Simulation summary

formula, symmetry, case, functional, remark, result, experimental value
HfCoPt2Si4, Pm, -, r2SCAN, -, volume per atom 14.9 Å³ per atom, -
Cs2FI, "R-3m, #166", -, PET-MAD-S 1.6 (machine-learned potential), -, volume per atom 39.4 Å³ per atom, -
ordered Sn0.5Ge0.5N, "R-3m, #166", -, PET-OMat-S (machine-learned potential), -, volume per atom 12.6 Å³ per atom, -
EuCdSTe, "R3m, #160", -, PBE, -, "ρ_calc 6.304 g/cc; average nearest-neighbor distance 2.912 Å; length of lattice vector a 4.355 Å; lattice parameter c 20.40 Å; ⟨dNN⟩ (Eu site, 6-fold coordination) 3.103 Å", -
4H-SnS2, -, biaxially strained by -0.8% in the (0001) plane, PBE+D3(BJ), -, volume per atom 22.4 Å³ per atom, -
Ru3Co, "Imm2, #44", -3% [010] uniaxial strain, PBEsol, -, volume per atom 12.4 Å³ per atom, -
SnNiPF, P4/mmm, -, PBE, -, volume per atom 17.4 Å³ per atom, -
ordered Ga0.5Al0.5P0.5Sb0.5, "Pmm2, #25", -, PET-OMat-S (machine-learned potential), -, formation energy -0.27 eV/atom, -
Ac2ZnSn, "Fm-3m, #225", biaxially strained by +0.5% in the (001) plane, LDA, -, density of states within about 0.2 eV of the Fermi energy 0.864 states/eV per atom; Fermi velocity averaged over the Fermi surface 3.692 10⁵ m/s; strain-induced change in total energy 0.213 meV/atom; average in-plane stress (tensile positive) 0.247 GPa, -
VNbC2, "P4/mmm, #123", in the unit cell of TaNbC2, PBE, -, Debye characteristic temperature from elastic data 741.9 K, -
Si2GeSn, P3m1, -, r2SCAN, -, volume per atom 24.1 Å³ per atom, -
PbCdSeTe, "R3m, #160", external pressure of 6 GPa, LDA, -, volume per atom 24.6 Å³ per atom, -
ordered InP0.75As0.25, "Pm, #6", -, GFN1-xTB (tight binding), -, Debye characteristic temperature from elastic data 240.2 K, -
CoMo, Pm-3m, on the lattice of WMo, AM05, -, density of states within about 0.2 eV of the Fermi energy 1.665 states/eV per atom; degree of spin polarisation around EF -18.69 %; maximum local spin moment 1.673 μ_B, -
Na6GeS, P-6m2, -, LDA, -, density of states within about 0.2 eV of the Fermi energy 0.280 states/eV per atom, -
BaSrTi2O6, Pm, -, PET-OMAD-S (machine-learned potential), -, volume per atom 12.3 Å³ per atom, -
ordered Mg0.2Cd0.8Ag, "P4/mmm, #123", biaxially strained by -1% in the (110) plane, r2SCAN, -, out-of-plane strain normal to (110) 0.746 %, -
PtPd4, "R-3m, #166", "+2% strain along [0001], no Poisson relaxation", PBEsol, -, average nearest-neighbor distance 2.743 Å; minimum distance from Pd to its nearest neighbors 2.743 Å; longest Pd bond length in the first coordination shell 2.796 Å, -
ordered Cd0.5Zn0.5Al2O4, "F-43m, #216", -, PBEsol, doubtful, reciprocal of the direction-averaged inverse hole effective mass 0.882 m0, -
TaSi3C2Ge2, P3m1, -, MACE-MPA-0 (machine-learned potential), -, formation energy 0.12 eV/atom, -
B1 LiCl, -, "+1.6% strain along [001], no Poisson relaxation", PBEsol, -, calculated minimum direct band gap 6.249 eV, "unstrained LiCl (NaCl structure, Fm-3m): band gap = 9.5 eV (approximate value)"
chalcopyrite ZnGeAs2, "I-42d, #122", +1.5% [001] uniaxial strain, PET-OMat-S (machine-learned potential), -, "strain-induced change in total energy 1.132 meV/atom; σ (uniaxial, tension positive) 1.029 GPa", -
rhombohedral Ba2BiSbO6, -, "under biaxial strain of +1.6% in the (10-10) plane, other dimensions fixed", PBEsol, -, average nearest-neighbor distance 2.196 Å; minimum distance from Bi to its nearest neighbors 2.333 Å; longest Bi bond length in the first coordination shell 2.349 Å, -
Cs2FCl, "R-3m, #166", biaxially strained by +2.4% in the (0001) plane, HSE06@PBE, -, calculated minimum direct band gap 6.395 eV, -
ordered W0.75Mo0.25, "P2/m, #10", -0.75% [100] uniaxial strain, LDA, -, calculated E_gap 0.00 eV, -
ordered Sn0.25Si0.25Ge0.5, "P3m1, #156", -, PET-OMAD-S (machine-learned potential), -, volume per atom 24.7 Å³ per atom, -
CdZnGeO4, Imma, -, SevenNet-0 (machine-learned potential), without LO-TO splitting, highest-frequency Γ mode without LO–TO splitting 595 cm^-1, -
AgPt2BiO4, I4/mmm, -, PBE, -, density of states within about 0.2 eV of the Fermi energy 0.996 states/eV per atom, -
ordered LiZn0.25Cd0.75As, "P-43m, #215", external pressure of 2 GPa, PBE, -, volume per atom 19.6 Å³ per atom, -
Li3Cu, "Pm-3m, #221", -, PBEsol, doubtful, Fermi velocity averaged over the Fermi surface 6.367 10⁵ m/s, -
monoclinic ZrO2, P21/c, "+2% uniaxial strain along [001], other dimensions held", rigid-ion Morse (force field), -, "strain-induced change in total energy 3.500 meV/atom; σ (uniaxial, tension positive) 4.790 GPa", -
Hf5NbN6, C2/m, +1.5% biaxial strain in the (001) plane, PET-OMat-S (machine-learned potential), -, strain-induced change in total energy 6.746 meV/atom; average in-plane stress (tensile positive) 6.224 GPa, -